First-principles data

At the r²SCAN on HSE06 geometries level, the S_O-La_Hf associate in monoclinic hafnium dioxide (P21/c, #14) (charge 0, spin 1/2, on the O site with 3 Hf at a mean 2.08 Å, about C1 symmetry, nucleus: O with 3 Hf at 2.09 to 2.23 Å and 1 La at 2.42 Å, 3.01 Å from the atom with the most spin) (remark: this charge is never the stable one; in a test radical the isotropic part was over 25% off the all-electron value) shows an isotropic ¹⁷O HFCC of -8.06 MHz and an anisotropic ¹⁷O hyperfine coupling constant b (A∥ = a + 2b) of -4.13 MHz. At the r²SCAN on HSE06 geometries level, the F_O-As_Ge associate in rutile germanium oxide (P42/mnm, #136) (charge +1, spin 1/2, about Cs symmetry, nucleus: O with 2 Ge at 1.86 to 1.93 Å and 1 As at 1.90 Å, 1.9 Å from the atom with the most spin) (remark: this charge is never the stable one; in a test radical the isotropic part was over 25% off the all-electron value) shows an isotropic ¹⁷O HFCC of -97.9 MHz and an anisotropic ¹⁷O hyperfine coupling constant b (A∥ = a + 2b) of -19.1 MHz.